ZnNi2O5 (space group C2/m) was studied in DFT (r2SCAN), where its mass per unit volume equals 5.14 g/cc, its energy above the convex hull of competing phases equals 140 meV atom⁻¹, its cohesive energy of the solid equals 4.10 eV/atom and its N(EF) equals 0.12 per eV per atom.